Calculated properties

rhombohedral Cs4SnGeCl12 (R-3m) / r²SCAN / lattice constant a 7.366 Å / lattice constant c 36.03 Å / density 3.378 g/cm³ / mean distance to the nearest neighbour 2.671 Å / mean distance from Cl to its nearest neighbour 2.386 Å
trigonal ScInN2 (P3m1), neutral indium vacancy (site 2 of 3), 36-atom simulation cell, with respect to the elemental phases / vdW-DF (remark: doubtful: it includes the strain energy of another functional's geometry) / formation energy 3.8 eV
rhombohedral GeBiSbTe4 (R3m), nanosheet, 1L nanosheet / GGA-PBE (remark: doubtful) / electron affinity 4.8 eV
MoPt2-type VNi2(001) surface, 7.5 Å thick / GGA-PBEsol / mean distance to the nearest neighbour 2.464 Å / distance between the film's outermost nuclei 6.165 Å / shortest distance between two atoms 2.454 Å
MgZnRh4O8 (F-43m) / GGA-PBE / lattice constant a 8.620 Å
trigonal Cd5ZnSeTe5 (P3m1), tellurium-site antimony (site 4 of 5), 1-in-15 replacement / r²SCAN / substitution energy 1.7 eV
willemite-II Si3N4, nitrogen-site carbon, with 12.5% carbon / LDA (remark: doubtful) / net spin moment of the cell 0.200 μB / largest spin moment on one atom 0.153 μB
tetragonal HfTiN2 (P4/mmm), at a (001) biaxial strain of +2% / GGA-PBEsol / density of states within about 0.4 eV of the Fermi level 0.406 states/eV per atom